1. Ga3In2N6Sc (P3m1, #156): LDA (remark: doubtful) orientationally averaged electronic relative permittivity εr,∞ 7.676, orientationally averaged refractive index in the long-wavelength limit 2.771
2. YTaN2O (Pmc21): PBEsol orientationally averaged electronic relative permittivity εr,∞ 7.411, orientationally averaged refractive index in the long-wavelength limit 2.722